Q: What does HSE06 give for As in an interstitial position (Asᵢ) in ScAl₇N₈ in Cm (an ordered alloy) (remark: a lower state may be missing; the guest may have taken a host atom's site; this method missed its lab check)?
A: The lowest stable defect charge state is -3 e.

Q: What does r2SCAN with HSE06 band edges give for S substituting for O (S(O)) in alpha-quartz silicon(IV) oxide in P3₂21 (remark: a charge may not be stable; the carriers may be the host's own)?
A: The lowest stable defect charge state is -2 e.